Calculated properties

Within N12-SX, a slab model of the (110) surface of HgZnS2 (thickness t ≈ 8 Å (ordered-cell indices)) is found to have a computed smallest direct gap of 2.524 eV.
Measurements on HfO2 (phase not stated) find an electron affinity of 2.7 eV. Within r2SCAN, the (101) tetragonal hafnium oxide surface (11.7 Å thin film) is found to have an electron affinity of 2.3 eV.
Arsenic substituting for sulfur (site 4 of 5) in Hf2Sn2S5Se3 (P3m1) (1 out of 15) was studied in r2SCAN+D3(BJ) (remark: doubtful: the moment doesn't fit the electron count, so bands are partly filled on this k-mesh), where its computed widest gap near the Fermi level equals 0.688 eV and its computed gap between filled and empty levels equals 0.000 eV.
Within DD-r2SCANH, Te4O9 (R-3) is found to have a computed widest gap near the Fermi level of 3.703 eV and a computed gap between filled and empty levels of 3.703 eV.
Within LDA, a sheet of Hf2SnS5Se is found to have an ionization potential of 6.4 eV.
Sn5Ge5Si6 (P1) was studied in HSE06, where its computed gap between filled and empty levels equals 0.023 eV.
Within PBEsol, tin substituting for hafnium (12-fold site) in a sheet of HfSTe (1 out of 12) is found to have a work function of 5.1 eV.
the (001) PdCu2 surface (I4/mmm) (17.8 Å thin film) was studied in vdW-DF-cx, where its work function equals 4.2 eV.
Titanium substituting for gadolinium in fergusonite gadolinium niobate (1 out of 4) was studied in PBEsol, where its net spin moment of the cell equals 22 μB and its largest spin moment on one atom equals 6.868 μB.
Cs2RuCl4Br2 (I4/mmm) was studied in r2SCAN, where its magnetic moment equals 0.2 μB/atom.
MgVGe (P4/nmm) was studied in HSE06, where its density of states within about 0.4 eV of the Fermi level equals 0.432 states/eV per atom.
Within LDA, the (11-20) surface of vanadium monosulfide (VS) (P-6m2) (10.9 Å thin film) is found to have a density of states within about 0.2 eV of the Fermi level of 0.752 states/eV per atom, a spin polarisation near the Fermi level of 11.36 % and a largest spin moment on one atom of 1.828 μB.